{"formula": "gas-phase dissociative electron attachment e⁻ + HfCp(OMe)3 → HfCp(OMe)2⁻ + OCH3", "xc": "ωB97M-V//ωB97X-D3(BJ)", "remark": "not checked against measurements", "thermochemical threshold at 0 K [eV]": 4.86}
{"formula": "gas-phase ion-pair formation e⁻ + Ru(allyl)Br(CO)2 → Ru(allyl)(CO)2⁺ + Br⁻ + e⁻", "xc": "PBE0-D3(BJ)//ωB97X-D3(BJ)", "remark": "not checked against measurements", "thermochemical threshold at 0 K [eV]": 6.65}
{"formula": "the gas-phase dissociative ionization e⁻ + B(OMe)3 → B(OMe)2 + OCH3⁺ (rearranged) + 2 e⁻", "xc": "B2GP-PLYP-D3(BJ)//ωB97X-D3(BJ)", "remark": "not checked against measurements", "thermochemical threshold at 0 K [eV]": 12.89}
{"formula": "gas-phase DI process e⁻ + Cu(CO)2 → 2e⁻ + Cu(CO)⁺ + CO", "xc": "CCSD(T)//ωB97X-D3(BJ)", "remark": "not checked against measurements", "thermochemical threshold at 0 K [eV]": 7.65}
{"formula": "the gas-phase dissociative ionization e⁻ + InF(NH2) → InF⁺ + NH2 + 2 e⁻", "xc": "CCSD(T)//ωB97X-D3(BJ)", "remark": "not checked against measurements", "thermochemical threshold at 0 K [eV]": 10.85}
{"formula": "gas-phase dissociative electron attachment e⁻ + Zn(iPr) → Zn + iPr⁻", "xc": "r2SCAN-D4//ωB97X-D3(BJ)", "remark": "not checked against measurements", "thermochemical threshold at 0 K [eV]": 0.76}
{"formula": "gas-phase DI process e⁻ + CF3CH2CH3 → 2e⁻ + CF3⁺ + C2H5", "case": "parent molecule: 1,1,1-trifluoropropane", "xc": "PBE0-D3(BJ)//ωB97X-D3(BJ)", "thermochemical threshold at 0 K [eV]": 13.20}
{"formula": "the gas-phase dissociative electron attachment e⁻ + AuCl(PF3) → AuCl + PF3⁻", "xc": "r2SCAN-D4//ωB97X-D3(BJ)", "remark": "not checked against measurements", "thermochemical threshold at 0 K [eV]": 2.82}
{"formula": "the gas-phase ion-pair formation e⁻ + B2Br4 → BBr2BBr⁺ + Br⁻ + e⁻", "case": "parent molecule: diboron tetrabromide", "xc": "ωB97M-V//ωB97X-D3(BJ)", "remark": "not checked against measurements", "thermochemical threshold at 0 K [eV]": 8.04}
{"formula": "reaction Co(CO)(NO)(PH3)(g) + e⁻ → Co(CO)(PH3)(g) + NO⁺(g) + 2e⁻", "xc": "ωB97M-V//ωB97X-D3(BJ)", "remark": "not checked against measurements; the double hybrid and the other functionals disagree; spin-contaminated", "thermochemical threshold at 0 K [eV]": 11.01}
{"formula": "gas-phase dissociative electron attachment e⁻ + Nb(NtBu)Br2 → Nb(NtBu)Br⁻ + Br", "xc": "B2GP-PLYP-D3(BJ)//ωB97X-D3(BJ)", "remark": "not checked against measurements", "thermochemical threshold at 0 K [eV]": 3.07}
{"formula": "the gas-phase ion-pair formation e⁻ + In(OSiH3) → In⁺ + SiH3O⁻ + e⁻", "xc": "r2SCAN-D4//ωB97X-D3(BJ)", "remark": "not checked against measurements", "thermochemical threshold at 0 K [eV]": 7.12}
{"formula": "gas-phase dissociative ionization e⁻ + Mo(MeCp)(CO)2(NO) → Mo(MeCp)(CO)(NO) + CO⁺ + 2 e⁻", "xc": "r2SCAN-D4//ωB97X-D3(BJ)", "remark": "not checked against measurements", "thermochemical threshold at 0 K [eV]": 16.25}
{"formula": "ion-pair production in the gas phase (e + ScH2(OH) → ScH2⁺ + OH⁻ + e)", "xc": "r2SCAN-D4//ωB97X-D3(BJ)", "remark": "not checked against measurements; a ground state's spin is unsure", "thermochemical threshold at 0 K [eV]": 10.60}
{"formula": "gas-phase ion-pair dissociation e⁻ + RuO(OH)2 → Ru(OH)2⁺ + O⁻ + e⁻", "xc": "CCSD(T)//ωB97X-D3(BJ)", "remark": "not checked against measurements; some of this molecule's thresholds have a large triples correction; a ground state's spin is unsure", "thermochemical threshold at 0 K [eV]": 12.05}
{"formula": "gas-phase dissociative electron attachment e⁻ + TiMeF2 → TiMeF⁻ + F", "xc": "CCSD(T)//ωB97X-D3(BJ)", "remark": "not checked against measurements; spin-contaminated", "thermochemical threshold at 0 K [eV]": 5.79}
{"formula": "the gas-phase dissociative electron attachment e⁻ + LaI2 → LaI + I⁻", "xc": "CCSD(T)//ωB97X-D3(BJ)", "remark": "not checked against measurements; a ground state's spin is unsure", "thermochemical threshold at 0 K [eV]": 0.74}
{"formula": "dissociative ionization of gaseous WHF4 into WHF3 + F⁺ + 2 e⁻ by electron impact", "xc": "CCSD(T)//ωB97X-D3(BJ)", "remark": "not checked against measurements", "thermochemical threshold at 0 K [eV]": 22.21}
{"formula": "gas-phase dissociative electron attachment e⁻ + ScCl2(NEtMe) → ScCl(NEtMe)⁻ (rearranged) + Cl", "xc": "PBE0-D3(BJ)//ωB97X-D3(BJ)", "remark": "not checked against measurements", "thermochemical threshold at 0 K [eV]": 4.54}
{"formula": "the gas-phase dissociative electron attachment e⁻ + BMe2(OAc) → BMe(OAc)⁻ + CH3", "xc": "CCSD(T)//ωB97X-D3(BJ)", "remark": "not checked against measurements", "thermochemical threshold at 0 K [eV]": 2.73}
{"formula": "electron-impact ion-pair formation from gas-phase Ir(SiH3) giving SiH3⁺ + Ir⁻", "xc": "CCSD(T)//ωB97X-D3(BJ)", "remark": "not checked against measurements", "thermochemical threshold at 0 K [eV]": 9.53}
{"formula": "the gas-phase ion-pair formation e⁻ + SnMe3(GeH3) → SnMe3⁺ + GeH3⁻ + e⁻", "xc": "PBE0-D3(BJ)//ωB97X-D3(BJ)", "remark": "not checked against measurements", "thermochemical threshold at 0 K [eV]": 7.48}
{"formula": "the gas-phase dissociative ionization e⁻ + GaCl2(SMe) → GaCl2⁺ + SMe + 2 e⁻", "xc": "CCSD(T)//ωB97X-D3(BJ)", "remark": "not checked against measurements", "thermochemical threshold at 0 K [eV]": 11.46}
{"formula": "the gas-phase dissociative electron attachment e⁻ + GeHF2Cl → GeHF2⁻ + Cl", "xc": "CCSD(T)//ωB97X-D3(BJ)", "remark": "not checked against measurements", "thermochemical threshold at 0 K [eV]": 1.54}
{"formula": "the gas-phase dissociative electron attachment e⁻ + SiHClBr2 → SiHBr2⁻ + Cl", "xc": "ωB97M-V//ωB97X-D3(BJ)", "remark": "not checked against measurements", "thermochemical threshold at 0 K [eV]": 2.03}
{"formula": "the gas-phase dissociative ionization e⁻ + SiHBrI → SiHBr⁺ + I + 2 e⁻", "xc": "B2GP-PLYP-D3(BJ)//ωB97X-D3(BJ)", "remark": "not checked against measurements", "thermochemical threshold at 0 K [eV]": 10.84}
{"formula": "gas-phase dissociative electron attachment e⁻ + Nb(NtBu)Br → NbBr + NtBu⁻", "xc": "r2SCAN-D4//ωB97X-D3(BJ)", "remark": "not checked against measurements", "thermochemical threshold at 0 K [eV]": 5.01}
{"formula": "loss of neutral SiH3 on electron ionization of gaseous SiH3(OAc) to leave a rearranged OAc⁺ cation and 2 free electrons", "xc": "r2SCAN-D4//ωB97X-D3(BJ)", "remark": "not checked against measurements", "thermochemical threshold at 0 K [eV]": 12.38}
{"formula": "gas-phase ion-pair dissociation e⁻ + ZrBr2 → ZrBr⁺ + Br⁻ + e⁻", "xc": "B2GP-PLYP-D3(BJ)//ωB97X-D3(BJ)", "remark": "not checked against measurements", "thermochemical threshold at 0 K [eV]": 7.99}
{"formula": "gas-phase dissociative electron attachment e⁻ + MgH(OiPr) → MgH⁻ + OiPr", "xc": "CCSD(T)//ωB97X-D3(BJ)", "remark": "not checked against measurements", "thermochemical threshold at 0 K [eV]": 3.50}
{"formula": "electron-impact ion-pair formation from gas-phase Au(CO) giving CO⁺ + Au⁻", "xc": "CCSD(T)//ωB97X-D3(BJ)", "remark": "not checked against measurements", "thermochemical threshold at 0 K [eV]": 12.26}
{"formula": "gas-phase electron-impact dissociative ionization e + GeH2(NH2) → GeH(NH2)⁺ + H + 2e", "xc": "r2SCAN-D4//ωB97X-D3(BJ)", "remark": "not checked against measurements", "thermochemical threshold at 0 K [eV]": 10.44}